Formula & Space group & Method & Theoretical band gap [eV] \\
\hline
F1 Lu1 O3 Se1 & P2$_{1}$/m & DFT-r2SCAN & 4.34 \\